Crystal  Symmetry  Method  Atomic volume [Å³ per atom]
Sr2N2F  C2/c  PET-MAD-S 1.6 (machine-learned potential)  18.0
NbTaV2C4  Pmm2  vdW-DF3-opt1  10.0